First-principles data

r²SCAN+rVV10 gives CoCs2Ni2S4 [Fmmm, no. 69] a ΔHf of -0.93 eV per atom.

rev-vdW-DF2 predicts that FeS6Sc5 [P-31m, no. 162] (remark: not the ground state; doubtful: it includes the strain energy of another functional's geometry) has a ΔHf of -1.78 eV per atom.

r2SCAN predicts that Ni5Pt [P-6m2, no. 187] has a ΔHf of 0.08 eV per atom.

PBEsol predicts that AlBa2O6V [Fm-3m, no. 225] has a ΔHf of -2.90 eV per atom.

r²SCAN+D3(BJ) predicts that Ba2O6PbSn [Fm-3m, no. 225] (remark: doubtful: it includes the strain energy of another functional's geometry) has a ΔHf of -2.24 eV per atom.

PBEsol gives Sc2NS [R3m] a ΔHf of -1.98 eV per atom.

MACE-MPA-0+D3(BJ) (machine-learned potential) predicts that Cd2MgTe6Zn3 [Cm, no. 8] has a ΔHf of -0.42 eV per atom.

r²SCAN+SOC predicts that ordered Cs0.5Na0.5InSi [P4mm, no. 99] has a ΔHf of -0.01 eV per atom.

OFR2 gives MgZn2SeTe2 [Imm2] (remark: doubtful: it includes the strain energy of another functional's geometry) a ΔHf of -0.73 eV per atom.

WC predicts that Co4ScTi [F-43m, no. 216] has a ΔHf of -0.36 eV per atom.

r²SCAN+D4+SOC gives Al3BaZn [I-4m2, no. 119] a ΔHf of -0.25 eV per atom.

r²SCAN+D3(BJ) gives B2Ga2Al3As7 [R3m] (remark: doubtful: it includes the strain energy of another functional's geometry) a ΔHf of -0.23 eV per atom.